Relaxed structures from a DFT study of these cases:
- tetrakis(dimethylamido)hafnium adsorbed on a full inhibitor layer of butanethiol (bound by BuSH + OH* → C4H9S* + H2O; 5.5 per nm²) on hydroxylated wurtzite ZnO(0001), with 5.6 bridging OH per nm²
- the reaction [C4H9S]* + Hf(NMe2)4 → NMe2* + [C4H9S]Hf(NMe2)3 (Hf(NMe2)4 = tetrakis(dimethylamido)hafnium) at a full inhibitor layer of butanethiol (bound by BuSH + OH* → C4H9S* + H2O; 5.5 per nm²) on hydroxylated wurtzite ZnO(0001), with 5.6 bridging OH per nm²
- the reaction Hf(NMe2)4 → Hf(NMe2)3* + NMe2* (Hf(NMe2)4 = tetrakis(dimethylamido)hafnium) at a full inhibitor layer of butanethiol (bound by BuSH + OH* → C4H9S* + H2O; 5.5 per nm²) on hydroxylated wurtzite ZnO(0001), with 5.6 bridging OH per nm²
- tetrakis(dimethylamido)hafnium adsorbed on a full inhibitor layer of butanethiol (bound by BuSH + OH* → C4H9S* + H2O; 5.5 per nm²), less one molecule per cell, on hydroxylated wurtzite ZnO(0001), with 5.6 bridging OH per nm²
- the reaction Hf(NMe2)4 → Hf(NMe2)3* + NMe2* (Hf(NMe2)4 = tetrakis(dimethylamido)hafnium) at a full inhibitor layer of butanethiol (bound by BuSH + OH* → C4H9S* + H2O; 5.5 per nm²), less one molecule per cell, on hydroxylated wurtzite ZnO(0001), with 5.6 bridging OH per nm²
- the reaction O-H* + Hf(NMe2)4 → O-Hf(NMe2)3* + HNMe2 (Hf(NMe2)4 = tetrakis(dimethylamido)hafnium) at a full inhibitor layer of butanethiol (bound by BuSH + OH* → C4H9S* + H2O; 5.5 per nm²), less one molecule per cell, on hydroxylated wurtzite ZnO(0001), with 5.6 bridging OH per nm²
- the reaction [C4H9S]* + Hf(NMe2)4 → NMe2* + [C4H9S]Hf(NMe2)3 (Hf(NMe2)4 = tetrakis(dimethylamido)hafnium) at a full inhibitor layer of butanethiol (bound by BuSH + OH* → C4H9S* + H2O; 5.5 per nm²), less one molecule per cell, on hydroxylated wurtzite ZnO(0001), with 5.6 bridging OH per nm²

They can include metastable forms and reference structures, such as a clean host or a free molecule. Learned potentials proposed many of the starting structures, and made any amorphous part.

A slab (C36H96HfN4O65S7Zn64), relaxed in r2SCAN+rVV10 with the first 72 atoms held:
273
Lattice="12.9027 0 0 -6.4513 11.174 0 0 0 35" pbc="T T F"
H -0.041 1.796 6
H 6.411 1.796 6
H -1.653 4.59 6
H 4.798 4.59 6
H -3.266 7.383 6
H 3.185 7.383 6
H -4.879 10.177 6
H 1.572 10.177 6
O -0.044 1.796 6.964
O 3.194 1.811 6.997
O 6.407 1.796 6.964
O 9.645 1.811 6.997
O -1.657 4.589 6.964
O 1.581 4.605 6.997
O 4.794 4.589 6.964
O 8.033 4.605 6.997
O -3.27 7.383 6.964
O -0.032 7.398 6.997
O 3.182 7.383 6.964
O 6.42 7.398 6.997
O -4.883 10.176 6.964
O -1.644 10.192 6.997
O 1.569 10.176 6.964
O 4.807 10.192 6.997
Zn 4.696 0.817 7.592
Zn 11.148 0.817 7.592
Zn 1.662 0.919 7.625
Zn 8.113 0.919 7.625
Zn 3.084 3.61 7.592
Zn 9.535 3.61 7.592
Zn 0.049 3.712 7.625
Zn 6.5 3.712 7.625
Zn 1.471 6.404 7.592
Zn 7.922 6.404 7.592
Zn -1.564 6.506 7.625
Zn 4.887 6.506 7.625
Zn -0.142 9.197 7.592
Zn 6.309 9.197 7.592
Zn -3.177 9.299 7.625
Zn 3.275 9.299 7.625
O 1.54 0.836 9.559
O 7.991 0.836 9.559
O 4.808 0.884 9.586
O 11.26 0.884 9.586
O -0.073 3.629 9.559
O 6.379 3.629 9.559
O 3.196 3.677 9.586
O 9.647 3.677 9.586
O -1.686 6.423 9.559
O 4.766 6.423 9.559
O 1.583 6.471 9.586
O 8.034 6.471 9.586
O -3.298 9.216 9.559
O 3.153 9.216 9.559
O -0.03 9.264 9.586
O 6.421 9.264 9.586
Zn 3.163 1.796 10.166
Zn 9.615 1.796 10.166
Zn 1.551 4.59 10.166
Zn 8.002 4.59 10.166
Zn -0.062 7.383 10.166
Zn 6.389 7.383 10.166
Zn -1.675 10.177 10.166
Zn 4.776 10.177 10.166
Zn -0.034 1.787 10.272
Zn 6.417 1.787 10.272
Zn -1.647 4.58 10.272
Zn 4.804 4.58 10.272
Zn -3.26 7.374 10.272
Zn 3.191 7.374 10.272
Zn -4.873 10.168 10.272
Zn 1.578 10.168 10.272
O 9.655 1.836 12.137
O 1.525 4.524 12.139
O -0.03 7.405 12.13
O 4.772 10.114 12.143
O -1.675 10.178 12.148
O 6.383 1.735 12.206
O -0.049 1.797 12.222
O 3.15 1.795 12.159
O -1.668 4.587 12.223
O 4.818 4.628 12.204
O 8.005 4.596 12.158
O -3.294 7.338 12.211
O 3.177 7.383 12.224
O 6.387 7.385 12.168
O -4.842 10.216 12.211
O 1.571 10.176 12.223
Zn 11.228 0.813 12.747
Zn 1.548 6.395 12.737
Zn 8.068 0.891 12.779
Zn 6.414 3.621 12.766
Zn 3.188 3.668 12.764
Zn -1.623 6.471 12.794
Zn -3.25 9.213 12.819
Zn -0.08 9.252 12.817
Zn 6.435 9.26 12.786
Zn 4.727 0.845 12.85
Zn 1.56 0.892 12.9
Zn -0.075 3.651 12.899
Zn 9.599 3.677 12.856
Zn 7.969 6.442 12.868
Zn 4.793 6.478 12.89
Zn 3.171 9.241 12.892
O 11.244 0.677 14.68
O 8.191 0.959 14.717
O 6.415 3.477 14.687
O 3.312 3.742 14.706
O 1.566 6.251 14.671
O -1.511 6.525 14.724
O -3.213 9.096 14.745
O 6.593 9.337 14.732
O 4.655 0.882 14.835
O -0.085 9.274 14.793
O 1.506 0.942 14.894
O -0.172 3.643 14.886
O 9.569 3.725 14.852
O 4.74 6.507 14.878
O 7.909 6.453 14.868
O 3.088 9.247 14.881
Zn 6.427 1.647 15.346
Zn 9.772 1.837 15.429
Zn 1.583 4.462 15.425
Zn 4.917 4.6 15.414
Zn -3.232 7.289 15.432
Zn 0.089 7.403 15.399
Zn 4.848 10.056 15.439
Zn -4.685 10.226 15.418
Zn 1.491 10.3 15.384
Zn -0.191 1.752 15.521
Zn 3.131 1.932 15.497
Zn 7.894 4.562 15.514
Zn -1.719 4.71 15.493
Zn 3.048 7.342 15.473
Zn 6.36 7.509 15.5
Zn -1.64 10.202 15.612
O 6.634 0.119 16.685
S 11.147 1.548 17.337
S 1.913 3.049 17.309
S 6.349 4.298 17.314
S -2.936 5.824 17.28
S 1.523 7.294 17.305
S 5.203 8.624 17.318
S -3.159 10.071 17.378
H 6.846 0.321 17.601
H 2.281 9.539 17.795
H 4.149 1.083 17.932
H 6.758 10.379 17.934
H 3.386 4.821 18.067
H -1.45 7.486 18.237
H -0.944 3.6 18.283
C 1.633 8.82 18.309
H 7.38 8.78 18.336
H 7.198 6.267 18.386
H 0.628 9.242 18.37
C 6.491 9.412 18.368
C 3.683 0.279 18.511
C 2.946 3.941 18.54
C 11.231 2.854 18.615
C 6.406 5.556 18.639
H 5.456 6.095 18.627
C -1.895 6.559 18.605
H 10.252 3.333 18.666
H 3.763 3.276 18.832
H -1.086 5.856 18.815
H 2.744 0.665 18.911
H -0.978 10.475 19.14
H 1.299 5 19.406
H -3.483 7.58 19.614
H 3.193 8.095 19.57
C -1.817 11.001 19.609
C 2.115 4.35 19.743
C 2.193 8.527 19.686
H 5.526 1.778 19.784
C -2.735 6.811 19.843
C 6.03 9.596 19.799
H 5.17 10.273 19.825
H -0.26 1.845 19.87
C -1.258 2.29 19.962
H 7.644 4.46 20.018
C 6.661 4.949 20.007
H -3.289 5.898 20.092
H 2.883 10.531 20.059
H 10.965 1.478 20.25
H 1.651 3.46 20.186
H 5.923 4.164 20.206
H 1.57 7.77 20.176
H 5.691 8.634 20.197
H -2.321 10.265 20.248
H 3.371 5.982 20.335
H -5.459 11.136 20.314
C 5.157 0.99 20.453
H -4.861 9.509 20.554
C 2.277 9.77 20.564
H -0.622 4.199 20.721
C -5.748 10.143 20.675
H 1.274 10.201 20.678
C 2.948 5.081 20.79
H -1.347 8.149 20.814
H 3.235 1.926 20.883
H 7.329 6.792 20.898
H 6.024 0.653 21.031
C -1.249 3.361 21.047
H 5.607 6.501 21.047
H 3.798 4.455 21.082
C 6.586 6.011 21.099
C -1.905 7.234 21.05
H 10.641 3.765 21.166
H -1.155 6.462 21.258
C 4.117 1.555 21.411
H 1.276 6.066 21.763
H 3.881 9.055 21.83
C 2.867 9.448 21.931
H 4.525 2.38 22
C 2.14 5.449 22.026
H 3.787 0.785 22.115
H -3.497 8.254 22.121
C 6.768 10.218 22.145
H 8.855 1.391 22.275
H 0.278 2.444 22.282
C -2.777 7.446 22.281
H 5.879 10.839 22.284
C -0.741 2.831 22.38
H 2.267 8.69 22.442
H -1.2 9.951 22.402
H 1.765 4.554 22.528
C 6.793 5.446 22.494
H -3.346 6.541 22.507
H 6.542 9.223 22.54
H 7.383 2.316 22.611
H 7.768 4.961 22.584
H 2.911 10.326 22.578
H 11.533 2.012 22.738
H 6.035 4.693 22.732
H 2.741 6.01 22.746
H 0.468 10.41 22.802
H -5.332 10.645 22.752
C 8.378 2.071 23
H 8.969 3 23.003
H -0.734 3.606 23.149
H -2.186 7.697 23.162
C -0.465 10.028 23.217
H 6.74 6.229 23.253
H -0.277 9.001 23.574
H 3.952 4.023 24.008
H -2.992 10.445 24.094
H 10.175 0.514 24.249
N 8.291 1.479 24.319
H 3.535 2.331 24.315
N -0.927 10.891 24.275
C 3.988 3.22 24.76
C -2.183 10.446 24.842
C 9.599 1.213 24.876
H 10.2 2.132 24.963
H 5.991 4.964 25.129
Hf 6.47 1.248 25.214
N 5.34 2.943 25.186
H -2.115 9.425 25.249
H 3.354 3.541 25.601
H -2.498 11.104 25.661
C 5.964 4.098 25.804
H 9.51 0.775 25.872
H 7.002 3.878 26.085
H 0.967 9.985 26.474
H 5.436 4.409 26.719
N 6.802 0.709 27.146
C 0.817 10.536 27.409
H 1.777 10.536 27.948
H 0.1 9.964 28.017
H 6.203 2.449 28.15
C 6.577 1.447 28.368
H 5.84 0.95 29.016
H 7.503 1.552 28.953

A slab (C36H96HfN4O65S7Zn64), relaxed in r2SCAN+rVV10 with the first 72 atoms held:
273
Lattice="12.9027 0 0 -6.4513 11.174 0 0 0 35" pbc="T T F"
H -0.041 1.796 6
H 6.411 1.796 6
H -1.653 4.59 6
H 4.798 4.59 6
H -3.266 7.383 6
H 3.185 7.383 6
H -4.879 10.177 6
H 1.572 10.177 6
O -0.044 1.796 6.964
O 3.194 1.811 6.997
O 6.407 1.796 6.964
O 9.645 1.811 6.997
O -1.657 4.589 6.964
O 1.581 4.605 6.997
O 4.794 4.589 6.964
O 8.033 4.605 6.997
O -3.27 7.383 6.964
O -0.032 7.398 6.997
O 3.182 7.383 6.964
O 6.42 7.398 6.997
O -4.883 10.176 6.964
O -1.644 10.192 6.997
O 1.569 10.176 6.964
O 4.807 10.192 6.997
Zn 4.696 0.817 7.592
Zn 11.148 0.817 7.592
Zn 1.662 0.919 7.625
Zn 8.113 0.919 7.625
Zn 3.084 3.61 7.592
Zn 9.535 3.61 7.592
Zn 0.049 3.712 7.625
Zn 6.5 3.712 7.625
Zn 1.471 6.404 7.592
Zn 7.922 6.404 7.592
Zn -1.564 6.506 7.625
Zn 4.887 6.506 7.625
Zn -0.142 9.197 7.592
Zn 6.309 9.197 7.592
Zn -3.177 9.299 7.625
Zn 3.275 9.299 7.625
O 1.54 0.836 9.559
O 7.991 0.836 9.559
O 4.808 0.884 9.586
O 11.26 0.884 9.586
O -0.073 3.629 9.559
O 6.379 3.629 9.559
O 3.196 3.677 9.586
O 9.647 3.677 9.586
O -1.686 6.423 9.559
O 4.766 6.423 9.559
O 1.583 6.471 9.586
O 8.034 6.471 9.586
O -3.298 9.216 9.559
O 3.153 9.216 9.559
O -0.03 9.264 9.586
O 6.421 9.264 9.586
Zn 3.163 1.796 10.166
Zn 9.615 1.796 10.166
Zn 1.551 4.59 10.166
Zn 8.002 4.59 10.166
Zn -0.062 7.383 10.166
Zn 6.389 7.383 10.166
Zn -1.675 10.177 10.166
Zn 4.776 10.177 10.166
Zn -0.034 1.787 10.272
Zn 6.417 1.787 10.272
Zn -1.647 4.58 10.272
Zn 4.804 4.58 10.272
Zn -3.26 7.374 10.272
Zn 3.191 7.374 10.272
Zn -4.873 10.168 10.272
Zn 1.578 10.168 10.272
O 9.653 1.834 12.137
O 1.525 4.523 12.138
O -0.031 7.406 12.13
O 4.771 10.115 12.143
O -1.677 10.178 12.148
O 6.381 1.736 12.207
O -0.049 1.794 12.223
O 3.147 1.796 12.159
O -1.667 4.586 12.222
O 4.816 4.629 12.204
O 8.004 4.596 12.158
O -3.294 7.337 12.211
O 3.176 7.386 12.223
O 6.387 7.385 12.168
O -4.843 10.215 12.211
O 1.568 10.178 12.224
Zn 11.227 0.812 12.749
Zn 1.548 6.395 12.732
Zn 4.724 0.846 12.85
Zn 8.066 0.892 12.781
Zn 6.413 3.623 12.764
Zn 3.188 3.668 12.765
Zn -1.623 6.47 12.792
Zn -3.25 9.212 12.821
Zn -0.083 9.252 12.819
Zn 6.433 9.26 12.787
Zn 1.56 0.889 12.902
Zn -0.075 3.649 12.897
Zn 9.599 3.676 12.853
Zn 7.969 6.443 12.868
Zn 4.792 6.48 12.889
Zn 3.169 9.243 12.893
O 11.238 0.677 14.682
O 8.184 0.963 14.722
O 6.412 3.481 14.686
O 3.313 3.745 14.708
O 1.567 6.251 14.665
O -1.51 6.52 14.722
O -3.211 9.092 14.746
O 6.588 9.335 14.733
O 4.645 0.885 14.834
O 9.569 3.724 14.847
O -0.09 9.274 14.796
O 1.505 0.936 14.898
O -0.17 3.639 14.883
O 4.738 6.511 14.877
O 7.911 6.454 14.868
O 3.084 9.251 14.882
Zn 6.417 1.654 15.346
Zn 9.768 1.839 15.43
Zn 1.581 4.465 15.423
Zn 4.918 4.607 15.412
Zn -3.229 7.281 15.433
Zn 0.087 7.399 15.396
Zn 4.844 10.055 15.444
Zn -4.69 10.217 15.424
Zn 1.482 10.304 15.379
Zn -0.191 1.748 15.519
Zn 3.122 1.937 15.498
Zn 7.899 4.561 15.51
Zn -1.715 4.704 15.493
Zn 3.044 7.345 15.47
Zn 6.36 7.507 15.502
Zn -1.646 10.208 15.616
O 6.608 0.128 16.68
S 11.153 1.541 17.335
S 1.913 3.071 17.318
S 6.364 4.309 17.31
S -2.919 5.804 17.283
S 1.513 7.296 17.299
S 5.195 8.612 17.318
S -3.182 10.039 17.375
H 6.812 0.328 17.599
H 2.253 9.553 17.746
H 4.031 1.067 17.994
H 3.435 4.833 18.003
H 6.683 10.395 18.014
H -1.469 7.505 18.224
H -1.017 3.621 18.298
H 7.373 8.803 18.332
C 1.586 8.851 18.259
H 0.579 9.274 18.269
H 7.227 6.271 18.388
C 6.46 9.396 18.399
C 3.588 0.233 18.545
C 2.983 3.977 18.508
C -1.851 6.547 18.582
C 11.259 2.801 18.658
C 6.449 5.548 18.653
H -0.999 5.881 18.735
H 5.494 6.078 18.677
H 10.253 3.192 18.825
H 3.791 3.304 18.804
H 2.626 0.572 18.933
H -1.037 10.51 19.197
H 1.386 5.106 19.387
H 3.097 8.173 19.605
H -0.03 1.874 19.706
C 2.191 4.44 19.718
H -3.443 7.455 19.687
C 2.096 8.614 19.665
C -1.918 10.972 19.655
C 5.998 9.48 19.84
H 5.343 1.776 19.913
C -1.05 2.211 19.925
C -2.644 6.724 19.862
H 5.115 10.125 19.907
H 7.734 4.424 19.96
C 6.754 4.914 19.998
H 2.778 10.632 19.954
H -3.136 5.776 20.113
H 11.284 1.322 20.223
H 1.716 3.576 20.195
H 6.023 4.123 20.204
H 3.505 6.052 20.236
H 1.452 7.882 20.167
H 5.69 8.486 20.179
H -2.394 10.191 20.261
C 4.964 0.963 20.547
C 2.157 9.897 20.483
H -5.563 11.043 20.471
H -4.881 9.431 20.568
H 1.154 10.336 20.555
H -0.547 4.139 20.741
C 3.08 5.167 20.721
C 7.106 10.009 20.748
H -1.297 8.12 20.804
H 3 1.846 20.861
H 7.484 6.71 20.935
H 3.927 4.524 20.986
C -1.783 7.165 21.039
C -1.027 3.212 21.077
C 6.725 5.942 21.125
H 5.757 6.457 21.112
H 5.81 0.646 21.165
H -0.976 6.438 21.186
H 10.847 3.48 21.346
C 3.845 1.475 21.445
H 1.472 6.199 21.753
H 3.713 9.21 21.823
C 2.712 9.647 21.876
C 2.338 5.574 21.987
H 3.475 0.674 22.092
H 4.185 2.292 22.087
H 0.754 2.458 22.06
H -3.368 8.063 22.222
C 6.733 9.936 22.221
C -0.293 2.67 22.296
C -2.601 7.288 22.318
H 8.735 2.128 22.391
H 2.078 8.952 22.434
H 5.803 10.476 22.416
H 1.975 4.695 22.526
H 7.875 4.747 22.524
C 6.943 5.317 22.493
H -3.112 6.347 22.538
H 6.58 8.897 22.529
H 2.779 10.569 22.457
H -0.74 1.733 22.638
H 6.132 4.625 22.734
H 2.982 6.142 22.663
H -0.319 9.323 22.656
H -5.394 10.364 22.86
H -0.314 3.375 23.129
H -1.979 7.539 23.178
H -0.324 11.019 23.166
H 10.046 1.393 23.331
H 6.985 6.071 23.283
C 9.155 2.021 23.406
H 6.486 2.364 23.494
C -0.482 9.996 23.514
H 9.481 3.025 23.726
H -1.539 9.894 23.805
H 4.857 8.734 24.177
N 8.202 1.442 24.32
H 0.422 7.592 24.387
C 7.013 2.256 24.455
N 0.408 9.701 24.61
H 3.301 8.106 24.737
H 7.24 3.27 24.818
H 5.522 11.064 24.892
C 4.148 8.738 25.017
C 0.217 8.369 25.141
H 6.309 1.805 25.164
N 3.697 10.074 25.33
Hf 1.844 10.894 25.403
H -0.812 8.214 25.502
C 4.783 10.959 25.7
H 10.857 0.794 25.921
H 4.653 8.268 25.874
H 0.888 8.189 25.989
H 5.319 10.609 26.596
H 5.689 0.066 26.912
N 7.744 0.056 27.347
C 6.367 0.232 27.754
H 6.177 1.243 28.147
H 9.685 0.053 28.154
C 8.648 0.202 28.466
H -0.366 10.695 28.546
H 8.577 1.201 28.924
H 1.984 10.643 29.259

A slab (C36H96HfN4O65S7Zn64), relaxed in r2SCAN+rVV10 with the first 72 atoms held:
273
Lattice="12.9027 0 0 -6.4513 11.174 0 0 0 35" pbc="T T F"
H -0.041 1.796 6
H 6.411 1.796 6
H -1.653 4.59 6
H 4.798 4.59 6
H -3.266 7.383 6
H 3.185 7.383 6
H -4.879 10.177 6
H 1.572 10.177 6
O -0.044 1.796 6.964
O 3.194 1.811 6.997
O 6.407 1.796 6.964
O 9.645 1.811 6.997
O -1.657 4.589 6.964
O 1.581 4.605 6.997
O 4.794 4.589 6.964
O 8.033 4.605 6.997
O -3.27 7.383 6.964
O -0.032 7.398 6.997
O 3.182 7.383 6.964
O 6.42 7.398 6.997
O -4.883 10.176 6.964
O -1.644 10.192 6.997
O 1.569 10.176 6.964
O 4.807 10.192 6.997
Zn 4.696 0.817 7.592
Zn 11.148 0.817 7.592
Zn 1.662 0.919 7.625
Zn 8.113 0.919 7.625
Zn 3.084 3.61 7.592
Zn 9.535 3.61 7.592
Zn 0.049 3.712 7.625
Zn 6.5 3.712 7.625
Zn 1.471 6.404 7.592
Zn 7.922 6.404 7.592
Zn -1.564 6.506 7.625
Zn 4.887 6.506 7.625
Zn -0.142 9.197 7.592
Zn 6.309 9.197 7.592
Zn -3.177 9.299 7.625
Zn 3.275 9.299 7.625
O 1.54 0.836 9.559
O 7.991 0.836 9.559
O 4.808 0.884 9.586
O 11.26 0.884 9.586
O -0.073 3.629 9.559
O 6.379 3.629 9.559
O 3.196 3.677 9.586
O 9.647 3.677 9.586
O -1.686 6.423 9.559
O 4.766 6.423 9.559
O 1.583 6.471 9.586
O 8.034 6.471 9.586
O -3.298 9.216 9.559
O 3.153 9.216 9.559
O -0.03 9.264 9.586
O 6.421 9.264 9.586
Zn 3.163 1.796 10.166
Zn 9.615 1.796 10.166
Zn 1.551 4.59 10.166
Zn 8.002 4.59 10.166
Zn -0.062 7.383 10.166
Zn 6.389 7.383 10.166
Zn -1.675 10.177 10.166
Zn 4.776 10.177 10.166
Zn -0.034 1.787 10.272
Zn 6.417 1.787 10.272
Zn -1.647 4.58 10.272
Zn 4.804 4.58 10.272
Zn -3.26 7.374 10.272
Zn 3.191 7.374 10.272
Zn -4.873 10.168 10.272
Zn 1.578 10.168 10.272
O 9.652 1.834 12.139
O 1.526 4.522 12.139
O -0.029 7.401 12.133
O 4.766 10.117 12.139
O -1.674 10.176 12.144
O 6.384 1.736 12.207
O -0.05 1.794 12.224
O 3.144 1.795 12.155
O -1.667 4.588 12.223
O 4.815 4.629 12.204
O 8.008 4.6 12.157
O -3.292 7.345 12.213
O 3.177 7.383 12.224
O 6.386 7.38 12.164
O -4.841 10.211 12.212
O 1.565 10.176 12.226
Zn 11.226 0.812 12.749
Zn 1.55 6.392 12.741
Zn 4.722 0.844 12.837
Zn 8.067 0.889 12.785
Zn 6.414 3.625 12.757
Zn 3.189 3.665 12.767
Zn -1.625 6.472 12.8
Zn -3.245 9.218 12.833
Zn -0.086 9.247 12.824
Zn 6.429 9.257 12.769
Zn 1.56 0.887 12.903
Zn -0.075 3.649 12.897
Zn 9.601 3.677 12.853
Zn 7.973 6.447 12.867
Zn 4.793 6.479 12.894
Zn 3.168 9.24 12.89
O 11.234 0.679 14.683
O 8.183 0.956 14.73
O 6.419 3.483 14.678
O 3.319 3.733 14.709
O 1.578 6.239 14.676
O -1.515 6.52 14.731
O 6.563 9.322 14.712
O 4.642 0.887 14.816
O 9.572 3.722 14.847
O -3.193 9.113 14.76
O -0.1 9.262 14.799
O 1.501 0.929 14.895
O -0.17 3.64 14.886
O 4.745 6.51 14.883
O 7.92 6.46 14.867
O 3.086 9.25 14.878
Zn 6.412 1.653 15.324
Zn 9.768 1.84 15.432
Zn 1.588 4.44 15.416
Zn 4.922 4.602 15.41
Zn 0.093 7.389 15.393
Zn 4.841 10.058 15.445
Zn -4.736 10.197 15.425
Zn 1.477 10.289 15.367
Zn -0.189 1.747 15.513
Zn 3.129 1.917 15.509
Zn 7.904 4.565 15.5
Zn -1.716 4.704 15.502
Zn -3.229 7.293 15.451
Zn 3.052 7.347 15.479
Zn 6.373 7.504 15.508
Zn -1.653 10.238 15.641
O 6.561 0.098 16.642
S 11.168 1.552 17.335
S 1.968 3.03 17.325
S 6.379 4.303 17.302
S -2.914 5.792 17.3
S 1.519 7.312 17.3
S 5.18 8.592 17.307
S -3.334 9.951 17.349
H 6.676 0.282 17.579
H 2.282 9.542 17.846
H 3.401 4.902 17.907
H -1.435 7.547 18.076
H 0.538 9.331 18.119
H 6.542 10.359 18.25
H -0.995 3.642 18.278
H 7.114 6.362 18.288
C 1.519 8.872 18.259
H 4.62 1.178 18.366
C 3.04 4.022 18.444
C -1.823 6.627 18.52
C 6.451 5.561 18.626
H 7.177 8.758 18.646
C 6.264 9.356 18.581
H 2.274 0.574 18.723
C -1.599 2.814 18.656
H 3.91 3.416 18.707
H -0.973 5.97 18.721
H 5.449 5.983 18.735
H 10.298 3.193 18.856
C -3.404 10.988 18.858
C 4.381 0.472 19.17
H -1.285 10.878 19.157
H 1.393 5.029 19.364
H -3.459 7.551 19.546
H 0.051 1.885 19.643
C 2.267 4.446 19.676
C 1.777 8.619 19.73
H -3.711 10.322 19.668
H 7.983 4.64 19.806
C -2.584 6.937 19.794
H 4.668 10.054 19.829
C -0.96 2.224 19.899
C 6.956 4.999 19.943
H 2.792 8.232 19.861
C 5.552 9.412 19.92
H 3.476 6.166 20.09
H 1.095 7.834 20.07
H 11.382 1.335 20.214
H 1.889 3.556 20.193
H 6.356 4.127 20.233
H -2.965 6.003 20.224
H 5.185 8.411 20.177
H 2.323 10.622 20.326
H -1.39 8.62 20.386
H 0.599 10.303 20.367
C 4.404 1.189 20.521
H 5.323 1.783 20.582
H 3.576 1.907 20.562
C 3.119 5.278 20.625
C 1.579 9.861 20.591
H -0.422 4.148 20.71
H 7.382 6.975 20.662
C -1.719 7.665 20.815
H -6.09 10.926 20.796
H 4.012 4.708 20.905
C 6.912 6.059 21.041
H -0.809 7.081 20.998
C 6.451 9.922 21.042
C -0.893 3.219 21.053
H 7.34 9.283 21.108
H 5.867 6.319 21.248
H -1.911 3.486 21.362
H 1.453 6.251 21.609
C 4.333 0.248 21.718
H 8.475 2.851 21.721
H -1.311 10.685 21.683
H -3.062 10.873 21.749
C 2.355 5.695 21.874
H 0.909 2.424 21.96
H -3.395 8.408 21.975
H 8.657 5.4 22.127
C -2.438 7.902 22.135
C 1.66 9.53 22.074
H 9.23 1.323 22.218
H 7.465 1.48 22.195
C -0.122 2.66 22.242
C 7.608 5.631 22.323
H 0.922 8.766 22.335
H 2.646 9.132 22.331
H 4.847 10.579 22.346
C 8.396 2.013 22.43
C 5.733 9.938 22.385
H 5.41 3.491 22.506
H 2.045 4.821 22.452
H 2.957 6.333 22.525
H -0.58 1.735 22.602
H -2.648 6.957 22.639
H 4.433 0.794 22.659
H 5.4 8.934 22.659
H 1.471 10.4 22.705
H 3.74 2.977 22.779
H 7.159 4.735 22.756
H -1.847 8.52 22.812
H -0.089 3.365 23.074
H 7.579 6.419 23.079
H 6.378 10.308 23.185
C 4.627 3.414 23.263
H 9.821 4.011 23.509
H 4.353 4.433 23.574
N 8.402 2.468 23.805
H 10.502 2.468 24.039
C 9.635 3.137 24.151
N 5.072 2.614 24.377
H -0.493 9.332 24.457
H 3.193 1.759 24.87
H 1.886 9.552 24.863
H -1.59 10.649 24.892
Hf 6.868 1.925 25.026
H 9.602 3.483 25.186
C -0.667 10.14 25.183
N 0.444 11.062 25.217
C 4.004 2.351 25.322
C 1.684 10.388 25.548
H 2.533 11.076 25.473
H 3.56 3.279 25.713
H 4.377 1.784 26.187
H -0.838 9.662 26.16
H 5.961 4.393 26.553
H 1.671 9.978 26.57
N 7.27 2.774 26.829
C 6.64 3.987 27.307
H 8.637 1.3 27.444
H 7.384 4.763 27.539
C 8.169 2.216 27.815
H 8.974 2.921 28.072
H 6.06 3.81 28.225
H 7.647 1.964 28.75
